According to DFT-HSE06, Ba3Cr2O8 (R-3m) (+0.75% biaxial strain in the (10-10) plane) has a maximum site-projected spin moment of 0.772 μ_B.
At the MS0 level, TlScSe$_2$O$_8$ (P$\bar{3}$m1) (in the unit cell of ScTlS$_2$O$_8$) shows a calculated smallest direct gap of 4.799 eV.